Computed values

Crystal	Space group	Case	Functional	Calculated bandgap [eV]
PdMnHf$_{2}$	Fm$\bar{3}$m, No. 225	-	r²SCAN	0.00
CuIr	I4$_{1}$/amd, No. 141	keeping the IrRh lattice	LAK	0.00
ordered AlP$_{0.8}$Sb$_{0.2}$	Imm2, No. 44	-	M06-SX	1.18
Sn4TiS4Se6	P3m1	+2.25% biaxial strain in the (0001) plane, other dimensions held	HSE06+D3(BJ)	0.94